surface reaction CHC_ads → CH_ads + C_ads over Cu(111) by optB88-vdW//rev-vdW-DF2 (remark: not checked against measurements) => reaction energy (each species adsorbed separately) 2.46 eV
rock-salt MgO, carbon at the oxygen position, charge +1, spin 3/2, about Oh symmetry, nucleus: C with 6 Mg at 2.25 Å, part of the defect and with the most spin by HSE => principal ¹³C hyperfine value (smallest in size) 0.43 MHz, principal ¹³C hyperfine value (middle in size) 0.43 MHz, principal ¹³C hyperfine value (largest in size) 0.43 MHz, core-polarization part of the isotropic ¹³C hyperfine coupling -84.5 MHz
the gas-phase dissociative electron attachment e⁻ + Ge(hmds) → Ge + hmds⁻, hmds: bis(trimethylsilyl)amido by ωB97M-V//ωB97X-D3(BJ) (remark: not checked against measurements; an atom's spin-orbit lowering may be too small) => thermochemical threshold energy at 0 K 1.13 eV
near-interface V_O, a-Al₂O₃ on bixbyite In₂O₃(001), 0.1 Å into the bixbyite In2O3 from interface 2, total charge 0, reaction: the O vacancy + H2 → 2 H on its cations by HSE (remark: one path at one site in one model; may include a change elsewhere in the stack; not checked against measurements) => reaction energy (final less initial state) -0.55 eV
amorphous oxide with a metal composition of In:Ga:Zn = 4:2:3, O atom (bonded to 4 In; 3.58 Å from the defect) at an O vacancy (charge 0; the missing O was bonded to 1 In, 1 Ga and 1 Zn; nearest metals Ga at 1.5 Å, Zn at 1.6 Å, In at 2.1 Å, In at 3.2 Å and In at 3.4 Å) by HSE06 on r2SCAN geometries (remark: such values missed their lab check; a learned potential made the glass) => quadrupole coupling C_Q of ¹⁷O 1.92 MHz
Σ5 (210)[001] symmetric tilt GB in CsCl-type NiAl with Ni on Al sites, areal solute density 5.45 atoms/nm² by LAK + Landauer transport (remark: the same calculation in r2SCAN missed its lab check on pure metals' clean boundaries; may not be converged) => specific resistance added to the clean boundary's 0.284 fΩ m², specific resistance 1.14 fΩ m², mean electron reflection probability 53.5 %, Landauer conductance per area 0.4716 ×10¹⁵ S/m²
cleavage of the TiCl₂(NSi₂H₆)–Cl bond in gas-phase TiCl₃(NSi₂H₆) by B2GP-PLYP-D3(BJ)//ωB97X-D3(BJ) (remark: not checked against measurements) => bond dissociation energy at 0 K 4.25 eV
Al (Fm-3m), under uniaxial strain perpendicular to (100), in-plane lattice parameters fixed by r²SCAN (remark: past the first instability in r2SCAN) => strain energy (at 24% tensile strain) 232.9 meV/atom, strain energy (at 27% tensile strain) 276.4 meV/atom, strain energy (at 30% tensile strain) 320.6 meV/atom, strain energy (at 33% tensile strain) 364.8 meV/atom, strain energy (at 36% tensile strain) 408.2 meV/atom
gas-phase ligand-exchange reaction TiBr₄ + AlI₃ → TiBr₃I + AlBrI₂ by ωB97X-D3(BJ) => Ti-I distance (new bond in the first product) 2.49 Å, Ti-I Mayer bond order (new bond in the first product) 1.33, Hirshfeld charge on the Ti in the first product 0.27 e, Al-Br distance (new bond in the second product) 2.23 Å, Al-Br Mayer bond order (new bond in the second product) 1.26, Hirshfeld charge on the Al in the second product 0.38 e
HCOO adsorbed on Rh(211) by RPBE//rev-vdW-DF2 (remark: the same calculation in rev-vdW-DF2 missed its lab check) => formation energy (against H2O(g), CH4(g) and H2(g)) 1.43 eV
beta-Ga₂O₃, chlorine–carbon complex (Cl_O–C_O), charge -1, on the O site with 4 Ga at 1.87 to 2.07 Å and the O site with 3 Ga at 1.84 to 1.94 Å, atom: C with 4 Ga at 1.88 to 1.95 Å, part of the defect by HSE06 ΔSCF on r2SCAN geometries (remark: such values missed their lab check) => core-level C 1s binding-energy shift (relative to interstitial C at charge +4) -11.89 eV
the reaction chain-C6* → 2 CCC* on Si-terminated tetragonal MoSi2(112), chain-C6: a chain of bare carbon atoms by harmonic transition-state theory on optB88-vdW//rev-vdW-DF2 (remark: the same calculation in rev-vdW-DF2 missed its lab check on barriers; the surface itself rearranges) => log10 of the backward rate constant in s⁻¹ (300 °C, per site at unit coverages) -6.3
Ge (Fd-3m), under a constant hydrostatic pressure of 8 GPa, in tension along [111], other stresses relaxed, stress and strain counted from the hydrostatic state by r²SCAN => stiffness of the softest long-wavelength acoustic wave (at 17.5% tensile strain) 14.1 GPa
Al adatom on Al₃Lu(100) (L12 structure, Al/Lu-terminated), unreconstructed, termination with the lowest surface energy by r2SCAN + transition-state theory with r2SCAN vibrations (remark: this method missed its lab check on pure metals' adatoms) => log10 of the defect's own diffusion coefficient in cm²/s at 300 °C -4.8, log10 of the surface mass-transport diffusivity δD in cm³/s at 100 °C (stoichiometric crystal) -27.3, log10 of the surface mass-transport diffusivity δD in cm³/s at 300 °C (stoichiometric crystal) -21.2, log10 of the surface mass-transport diffusivity δD in cm³/s at 400 °C (stoichiometric crystal) -19.5
a-InGaZnO₄ (cooling rate 3 K/ps), 24 Zn atoms, quenched sample no. 3, free of defects by LAK on r2SCAN geometries (remark: such values missed their lab check; a learned potential made the glass) => mean size of the quadrupole coupling C_Q of ⁶⁷Zn (over all) 24.5 MHz, mean size of the quadrupole coupling C_Q of ⁶⁷Zn (over the 18 bonded to 4 O) 25.4 MHz, mean size of the quadrupole coupling C_Q of ⁶⁷Zn (over the 6 bonded to 5 O) 21.7 MHz
β-Ga₂O₃ (C2/m) with substitutional F_O at a concentration of 1.6×10²¹ cm⁻³ (2.78% of O sites), ordered array of neutral impurities, 3 nearest-neighbor Ga of which 1 tetrahedral, pure host's r2SCAN lattice, local symmetry C_s, spin-orbit coupling neglected by HSE06 on r2SCAN geometries (remark: not checked against measurements) => calculated band gap of the undoped host 4.149 eV
amorphous gallium-zinc oxide (1:5 Ga:Zn), Zn atom (bonded to 4 O; 3.78 Å from the defect) at interstitial H (charge -1; as H on metal; nearest metals Zn at 1.7 Å, Zn at 1.8 Å, Zn at 2.6 Å, Zn at 3.3 Å and Zn at 3.3 Å) by LAK on r2SCAN geometries (remark: such values missed their lab check; a learned potential made the glass; usually not the lowest form at this charge) => quadrupole coupling C_Q of ⁶⁷Zn 22.2 MHz
superlattice of alternating rutile TiO₂ and SiO₂ layers in the (100) orientation, 5 cation planes alternating with 1, zero external stress, symmetry P2/m, a, b, c directions of undistorted rutile by PBEsol on r2SCAN+rVV10 geometries (remark: not checked against measurements) => mean Born effective charge of O along a -2.82 e, mean Born effective charge of O along b -2.78 e, mean Born effective charge of O along c -3.53 e
solid Mo(C8H12Ge)(CO)3 (C8H12Ge has SMILES [CH2-][Ge]([CH3])([CH3])[c]1cc[cH-]c1), molecular crystal, space group P-1, 4 formula units per primitive cell by rev-vdW-DF2 => mean Mo-C bond length 2.229 Å, mean Mo-Ge bond length 3.209 Å, shortest intermolecular O-H contact 2.42 Å, shortest intermolecular H-H contact 2.12 Å, shortest intermolecular O-C contact 3.02 Å, shortest intermolecular Mo-C contact 4.38 Å
clean Mo(110), surface Mo atom (bonded to 10 Mo, and to O of the adsorbate; 0.1 Å above the adsorbate-free surface's top heavy atom; one of 2 alike) beside intact adsorbed MeSO3H, at a coverage of 0.89/nm² by r2SCAN+rVV10 (remark: at best metastable, as a reacted form is lower) => shortest bond length Mo-Mo 2.70 Å, longest bond length Mo-Mo 3.16 Å, bond length Mo-O (to the adsorbate) 2.32 Å
phosphorus incorporated at one Si lattice site 3.2 Å beneath the Mo₃Si(110) surface (Si-terminated) by r2SCAN+rVV10 on rescaled rev-vdW-DF2 geometries (remark: the same calculation in rev-vdW-DF2 missed its lab check on pure metals) => substitution energy (P taken from gaseous PH3 minus 3/2 H2, Si returned to solid Si) 0.43 eV
scission of chemisorbed SiHCl into adsorbed SiCl and adsorbed H on CsCl-type RuSi(110) with Ru/Si termination by r2SCAN+rVV10//rev-vdW-DF2 (remark: not checked against measurements) => reaction energy (each species adsorbed separately) -0.04 eV
EtSH adsorbed on fluorinated monoclinic ZrO2(-111), with 18.0 F per nm², not dissociated, surface concentration 0.75E14 cm-2 by ωB97M-V//r2SCAN+rVV10 (remark: not checked against measurements; the surface is metastable, as it has a lower form; a bond of the surface opens) => adsorption energy (negative if bound) -0.93 eV
the reaction CHCHCHCHC* → CCHCHCHC* + H* on Co(0001) by rev-vdW-DF2 (remark: this method missed its lab check) => activation barrier from the adsorbed reactant 0.26 eV
amorphous oxide with a metal composition of In:Ga:Zn = 5:1:6, O atom (bonded to 3 In and 1 Zn at 2.15 to 2.34 Å), quenched sample no. 1, free of defects by HSE06 on r2SCAN geometries (remark: such values missed their lab check; a learned potential made the glass) => quadrupole coupling C_Q of ¹⁷O -2.17 MHz
wurtzite-type AlN with lutetium substituted on 33.3% of the cation sites, (0001) film, ε_xx = ε_yy = 0%, single SQS cell (Al₃₂Lu₁₆N₄₈), lowest unconstrained switching pathway found, 48 f.u. switched by HSE06 on r2SCAN+rVV10 geometries => calculated band gap (at the transition state) 3.99 eV
amorphous oxide with a metal composition of In:Ga:Zn = 1:1:4, O atom (bonded to 3 Ga at 1.87 to 1.92 Å), quenched sample no. 3, free of defects by r2SCAN with semicore states (remark: such values missed their lab check; a learned potential made the glass) => quadrupole coupling C_Q of ¹⁷O 5.38 MHz
the reaction Co(CO)* → Co* + CO* on Si-terminated CoSi2(111) precovered with 16.1 Si per nm², 1.12 nm² cell by rev-vdW-DF2 (remark: this method puts whole depositions too far uphill) => reaction energy (each species adsorbed separately) 1.77 eV
α-quartz SiO2 (P3221), As on Si's site next to interstitial H, charge +1, spin 1/2, about C1 symmetry, nucleus: O with 1 Si at 1.65 Å and 1 As at 1.72 Å, 1.72 Å from the atom with the most spin by PBEsol on HSE06 geometries (remark: this charge is never the stable one) => isotropic ¹⁷O hyperfine coupling a -48.9 MHz, axial ¹⁷O hyperfine coupling b (A∥ = a + 2b) -7.84 MHz, quadrupole coupling eQVzz/h of ¹⁷O -7.82 MHz, net spin on the atom (in its Voronoi cell) 0.045 electrons
amorphous oxide with a metal composition of In:Ga:Zn = 3:1:2, In atom (with a share of the trapped electrons; neighbours O at 2.16, 2.20, 2.30 and 2.37 Å; nearest metal In at 2.81 Å; 4.07 Å from the defect) at interstitial H (charge -1; as a hydroxyl; nearest metals In at 2.6 Å, In at 2.7 Å, In at 3.0 Å, In at 3.0 Å and In at 3.1 Å) by LAK on r2SCAN geometries (remark: such values missed their lab check, which had only other elements; a learned potential made the glass; the structure isn't a minimum in HSE06; it may ionize in a larger cell; metals trap two of the electrons, and in HSE06 such forms are almost never as stable as charge +1; includes a lasting rearrangement of the glass) => quadrupole coupling C_Q of ¹¹⁵In 264 MHz, field-gradient asymmetry η 0.85
cyclic adsorbate cyclo[CH₂CH₂CH₂CH₂CH₂CH] on a Ru(0001) slab by rev-vdW-DF2 => shortest bond from adsorbate C to surface Ru 2.19 Å, shortest bond from adsorbate H to surface Ru 1.87 Å, C-H bond length within the adsorbate 1.18 Å, longest C-C bond length within the adsorbate 1.54 Å
polar orthorhombic (Pca21) HfO₂ with Ce on 6.25% of the cation sites, (111) film, -2% biaxial strain, Hf₃₀Ce₂O₆₄ SQS cell, homogeneous polarization switching with polar and spacer layers interchanged by HSE06 on r2SCAN+rVV10 geometries (remark: not checked against measurements) => switching barrier 38.4 meV per formula unit